First-principles data

With r2SCAN, we obtain for Cu diffusion along the Rh(111)/Si-terminated 3C-SiC(111) coincidence interface (4:3 coincidence cell, rotation angle 30°, SiC strained by 0.7% and 0.7%) (remark: this method missed its lab check; an idealized interface) a migration barrier of the pair of substitutional Cu and a vacancy on Rh sites (along [-101]) of 1.46 eV and a migration barrier of the pair of substitutional Cu and a vacancy on Rh sites (along [1-21]) of 1.46 eV.